{"compound": "InGaAl2O6", "space_group": "R3", "method": "SevenNet-l3i5+D3(BJ) (machine-learned potential)", "mean atomic volume [Å³ per atom]": 9.8}